Formula, System, Method, Remark, Result
low quartz (silica), "lithium interstitial next to substitutional carbon on the oxygen site, net spin 1 μB at charge +2 and 2 μB at charge +1, in a metastable form at charge +1", hybrid DFT (HSE06), "one charge is never the lowest (negative U); the pair isn't bound at some charges; one vibration describes it poorly; from an extrapolated curve; such barriers missed their lab check, and real ones can be far lower", "Eb,n (classical, CC diagram, q = +2 before capture) 0.08 eV; Marcus-theory energy barrier to electron capture, initial charge +2 0.16 eV"
wurtzite gallium nitride, "hydrogen interstitial next to substitutional oxygen on the nitrogen site, net spin 1 μB at charge +1 and 0 μB at charge 0, in a metastable form at charge 0", DD-r2SCAN, "one charge is never the lowest (negative U); the pair isn't bound at some charges; such barriers missed their lab check, and real ones can be far lower", "Eb,n (classical, CC diagram, q = +1 before capture) 0.04 eV; Marcus-theory energy barrier to electron capture, initial charge +1 0.05 eV; classical thermal barrier for hole capture from the 1D configuration-coordinate model, starting charge state 0 2.03 eV; Marcus activation energy for hole capture by the defect in charge state 0 1.80 eV"